Computed values

With LDA, we obtain for the (11-20) facet of rhombohedral La2NiZnO6 (space group R-3) (thickness t = 11.0 Å) an electron affinity (EA) of 5.88 eV.
With r²SCAN, we obtain for the (010) surface of Cd4S3Te (space group Cm) (10.6 Å film) an electron affinity (EA) of 4.06 eV.
Calculations on the (0 1 0) facet of monoclinic RbGeF2Cl (space group P2_1/m) (thickness t = 12.0 Å) with SG4 yield an electron affinity (EA) of 2.14 eV.
With HSE03, we obtain for the (10-10) facet of trigonal Sn2NiF6 (space group P-3) (thickness t = 15.2 Å) an electron affinity (EA) of 2.80 eV.
Calculations on the (11-20) facet of trigonal LiBaInCl6 (space group P312) (thickness t = 9.9 Å) with HISS yield an electron affinity (EA) of 3.51 eV.
Calculations on a sheet of Hf3Zr2S9Te (space group Cm) (1 layer) with r2SCAN+D3(BJ) yield an electron affinity (EA) of 5.07 eV.
Calculations on a selenium atom occupying a sulfur lattice site (Se_S) (site 3 of 5) in a sheet of ordered Hf0.6Ti0.4S2 (1 in every 20 substituted) with r2SCAN+D3(BJ) yield an electron affinity (EA) of 5.60 eV.
Calculations on the (1 1 0) facet of orthorhombic SrPtO3 (space group Cmcm) (thickness t = 9.2 Å) with r²SCAN yield an electron affinity (EA) of 4.27 eV.